First-principles data

When ordered Zr0.125Ti0.875N (#12) (+0.5% (001) biaxial strain) is calculated with GFN1-xTB (tight binding), the energy relative to the unstrained structure is 0.825 meV/atom and the half-trace of the in-plane stress tensor (compression negative) is 1.997 GPa.
When AsCdHgI (#160) (+1.5% (11-20) biaxial strain) is calculated with PBE, the energy relative to the unstrained structure is 1.183 meV/atom and the half-trace of the in-plane stress tensor (compression negative) is 0.417 GPa.
We ran PET-OMAD-S (machine-learned potential) on Au4Cu3PdSn4 (#12) (+1.6% strain along [010], no Poisson relaxation) and found that its energy relative to the unstrained structure is 2.295 meV/atom and its uniaxial stress σ (positive in tension) is 2.534 GPa.
When RuCo2NiSi8 (Cm) (-1% uniaxial strain along [001]) is calculated with PET-OMat-S (machine-learned potential), the energy relative to the unstrained structure is 0.336 meV/atom and the uniaxial stress σ (positive in tension) is -0.924 GPa.
We ran PET-MAD-S 1.6 (machine-learned potential) on BaSb2 (#11) (-3% axial strain in the [010] direction) and found that its energy relative to the unstrained structure is 4.348 meV/atom and its uniaxial stress σ (positive in tension) is -1.304 GPa.
When O6RuSr2Zr (#12) (+3% strain along [100], no Poisson relaxation) is calculated with MACE-MPA-0 (machine-learned potential), the energy relative to the unstrained structure is 8.710 meV/atom and the uniaxial stress σ (positive in tension) is 6.771 GPa.
We ran PBE+D4 on BGaNP (#187) (under biaxial strain of +2.4% in the (0001) plane, other dimensions fixed) and found that its energy relative to the unstrained structure is 28.92 meV/atom and its half-trace of the in-plane stress tensor (compression negative) is 12.43 GPa.
When LaNaO6Zr2 (#51) (+2.4% (010) biaxial strain) is calculated with r²SCAN, the energy relative to the unstrained structure is 15.04 meV/atom and the half-trace of the in-plane stress tensor (compression negative) is 7.413 GPa.
We ran PBEsol on ClCuGaP (#160) (+4.5% axial strain in the [0001] direction) and found that its energy relative to the unstrained structure is 10.90 meV/atom and its uniaxial stress σ (positive in tension) is 3.950 GPa.
We ran SevenNet-l3i5 (machine-learned potential) on KLiTe (P4/nmm) (+2% biaxial strain in the (001) plane, other dimensions held) and found that its energy relative to the unstrained structure is 3.315 meV/atom and its half-trace of the in-plane stress tensor (compression negative) is 0.828 GPa.
We ran PBEsol on SnSi5C6 (P3m1) (+1.5% biaxial strain in the (10-10) plane) and found that its energy relative to the unstrained structure is 7.466 meV/atom and its half-trace of the in-plane stress tensor (compression negative) is 7.018 GPa.
When Ba2O9SnSrZr2 (#156) (+2% (0001) biaxial strain) is calculated with PBE (remark: doubtful), the energy relative to the unstrained structure is 9.771 meV/atom.
We ran MACE-MPA-0 (machine-learned potential) on Zr6NbN7 (R-3m) (-1.5% biaxial strain in the (0001) plane, other dimensions held) and found that its energy relative to the unstrained structure is 10.23 meV/atom and its half-trace of the in-plane stress tensor (compression negative) is -9.452 GPa.
When Ga2Sr (#191) (-4.5% strain along [1-100], no Poisson relaxation) is calculated with r²SCAN (remark: doubtful), the energy relative to the unstrained structure is 24.58 meV/atom.
When Pb3CdSeTe3 (Pmmm) (-3.6% uniaxial strain along [010], other dimensions held) is calculated with PBEsol (remark: doubtful), the energy relative to the unstrained structure is 17.39 meV/atom.
When ordered In0.5Al0.5As0.5Sb0.5 (#160) (under +4.5% shear between [0001] and [11-20]) is calculated with PBEsol, the energy relative to the unstrained structure is 4.202 meV/atom and the shear stress component is 1.050 GPa.
We ran PBEsol on Br6Cs2Se (#225) (+1% (001) biaxial strain) and found that its energy relative to the unstrained structure is 0.378 meV/atom and its half-trace of the in-plane stress tensor (compression negative) is 0.172 GPa.
When AgAu3Pd4 (#12) (under biaxial strain of +3% in the (100) plane, other dimensions fixed) is calculated with EAM (force field), the energy relative to the unstrained structure is 28.68 meV/atom and the half-trace of the in-plane stress tensor (compression negative) is 8.869 GPa.
We ran SevenNet-0 (machine-learned potential) on Cd2SSe2Zn (#8) (+1% (100) biaxial strain) and found that its energy relative to the unstrained structure is 1.032 meV/atom and its half-trace of the in-plane stress tensor (compression negative) is 0.627 GPa.
We ran MACE-MPA-0 (machine-learned potential) on Cd3MnAs2I2 (P3m1) (+1% uniaxial strain along [1-100]) and found that its energy relative to the unstrained structure is -1.542 meV/atom and its uniaxial stress σ (positive in tension) is 0.326 GPa.
We ran PBEsol+D3(BJ) on ordered Mg0.5Zn0.5O (#166) (-1% axial strain in the [0001] direction) and found that its energy relative to the unstrained structure is 0.896 meV/atom and its uniaxial stress σ (positive in tension) is -3.015 GPa.
When HfO3Zn (#161) (under +1.5% shear between [11-20] and [0001]) is calculated with PBEsol, the energy relative to the unstrained structure is 0.640 meV/atom and the shear stress component is 1.196 GPa.
We ran MACE-MPA-0 (machine-learned potential) on Hf2ZrTiN4 (P2/m) (+2% biaxial strain in the (100) plane) and found that its energy relative to the unstrained structure is 12.53 meV/atom and its half-trace of the in-plane stress tensor (compression negative) is 8.706 GPa.
When ordered Ge0.1Si0.9 (#119) (+0.8% axial strain in the [100] direction) is calculated with SevenNet-l3i5 (machine-learned potential), the energy relative to the unstrained structure is 0.510 meV/atom and the uniaxial stress σ (positive in tension) is 0.988 GPa.